DFT results

crystal, space group, theory, result
PbZrO₄, P2/c, r2SCAN, mass per unit volume 7.62 g/cm^3; formation energy ΔEcp relative to the most competing phases 35 meV per atom; atomisation energy per atom 5.60 eV atom⁻¹
Li3MgAl2, P21/m, r2SCAN+rVV10, mass per unit volume 1.58 g/cm^3; formation energy ΔEcp relative to the most competing phases 53 meV per atom; atomisation energy per atom 2.47 eV atom⁻¹; electronic DOS g(EF) 0.27 per eV per atom
Sr₃Cu₈Sn₄, P6₃mc, PBEsol, mass per unit volume 7.25 g/cm^3; formation energy ΔEcp relative to the most competing phases 33 meV per atom; electronic DOS g(EF) 0.39 per eV per atom
V₁₂Ni, R3̄m, revTPSS, mass per unit volume 6.48 g/cm^3; electronic DOS g(EF) 0.84 per eV per atom